formula  space group  theory  result
BaAuSeF  Cmme  DD-r²SCANH with spin-orbit coupling  calculated band-gap energy 2.76 eV
CoCrO(PO4)  P4_122, no. 91  r²SCAN+U  density ρ 4.24 g/cm3; energy above the convex hull of competing phases 19 meV per atom